Calculated properties

Formula  Theory  Remark  ΔE$_r$ (each adsorbed species calculated separately) [eV]
reaction Ir(C2H4)2(Cp)* → Ir(C2H4)(Cp)* + C2H4* on Al/Ir-terminated IrAl(110)  rev-vdW-DF2  this method puts whole depositions too far uphill  -2.30